{"compound": "gaseous N2⁺", "system": "doublet, cation of: nitrogen", "method": "ωB97X-D3(BJ)", "Hirshfeld (stockholder) charge of each N atom [e]": 0.50, "Hirshfeld Nα − Nβ for each N atom": 0.50}